OH(ads) on Ir(111) with an initial EtCp coverage of 1.9 per nm², surface cell area 1.61 nm² by rev-vdW-DF2 => nearest-neighbour O_ads–Ir_surf distance 2.02 angstrom, r(O–H) within the adsorbate 0.98 angstrom